Calculated properties

Formula  Case  Method  Average length of the bonds undergoing the stretching vibration [Å]
α-cristobalite SiO2(101) with 4.9 single silanols per nm²  band of the O-H stretch of weakly hydrogen-bonded OH bonded to Si (one mode per cell) at the reacting site before the step O-Ru(EtCp)* + N2H4 → O-Ru(NHNH2)* + EtCpH (earlier: Ru(EtCp)(dmpd) binds at O-H and loses dmpd as Hdmpd; dmpd = 2,4-dimethylpentadienyl), 1.6 nm² cell  rev-vdW-DF2  0.982